Computed values

Crystal; Symmetry; Theory; Result
tetragonal ZrAuGe2; P4/nmm, no. 129; r2SCAN; "Au–Ge nearest-neighbor distance 2.76 Å; shortest Ge–Ge bond length 2.77 Å; Zr–Ge nearest-neighbor distance 2.84 Å"
orthorhombic KCeFeS3; Cmcm, no. 63; r2SCAN+rVV10; "Fe–S nearest-neighbor distance 2.30 Å; Ce–S nearest-neighbor distance 2.80 Å; K–S nearest-neighbor distance 3.22 Å"
monoclinic Ca3CuAu3; C2/m, no. 12; r2SCAN; "Cu–Au nearest-neighbor distance 2.54 Å; shortest Au–Au bond length 2.85 Å; Ca–Cu nearest-neighbor distance 3.01 Å; Ca–Au nearest-neighbor distance 3.03 Å"
FeIrSe4; P21/c; r2SCAN; "Ir–Se nearest-neighbor distance 2.50 Å; Fe–Se nearest-neighbor distance 2.51 Å"
rhombohedral IrTe2Cl; R3m, no. 160; r2SCAN+rVV10; "Te–Cl nearest-neighbor distance 2.40 Å; Ir–Te nearest-neighbor distance 2.57 Å"
hexagonal Y3Pd13B2; P6/mmm, no. 191; r2SCAN; "Pd–B nearest-neighbor distance 2.15 Å; shortest Pd–Pd bond length 2.67 Å; Y–Pd nearest-neighbor distance 3.06 Å"
tetragonal Mg3As2 (trimagnesium diarsenide); P42/nmc, no. 137; r2SCAN; Mg–As nearest-neighbor distance 2.56 Å
orthorhombic Au2CuSi; Imm2, no. 44; r2SCAN; "Cu–Si nearest-neighbor distance 2.34 Å; Au–Cu nearest-neighbor distance 2.55 Å"
monoclinic Na3Nd2SbSe6; C2/m, no. 12; r2SCAN+rVV10; "Sb–Se nearest-neighbor distance 2.88 Å; Nd–Se nearest-neighbor distance 2.95 Å; Na–Se nearest-neighbor distance 2.99 Å"
rhombohedral LaY2Ni9; R-3m, no. 166; r2SCAN; "shortest Ni–Ni bond length 2.46 Å; Y–Ni nearest-neighbor distance 2.85 Å; La–Ni nearest-neighbor distance 2.88 Å"
monoclinic ZrF4 (zirconium(IV) fluoride); P21/c, no. 14; r2SCAN; Zr–F nearest-neighbor distance 2.04 Å
triclinic C16H12N4O22Rb2U; P-1, no. 2; r2SCAN+U; "O–H nearest-neighbor distance 0.97 Å; C–O nearest-neighbor distance 1.22 Å; C–N nearest-neighbor distance 1.32 Å; U–O nearest-neighbor distance 1.77 Å; Rb–O nearest-neighbor distance 2.87 Å"
KHoSiS4; P21; r2SCAN; "Si–S nearest-neighbor distance 2.10 Å; Ho–S nearest-neighbor distance 2.76 Å; K–S nearest-neighbor distance 3.21 Å"
orthorhombic Ti3AuAl2; Cmmm, no. 65; r2SCAN; "Au–Al nearest-neighbor distance 2.74 Å; shortest Ti–Ti bond length 2.74 Å"
FeTh2Se5; C2/c; r2SCAN; "Fe–Se nearest-neighbor distance 2.63 Å; Th–Se nearest-neighbor distance 2.89 Å"
tetragonal ScCrAl5; P4/mmm, no. 123; r2SCAN; "Cr–Al nearest-neighbor distance 2.55 Å; shortest Al–Al bond length 2.75 Å; Sc–Al nearest-neighbor distance 2.89 Å"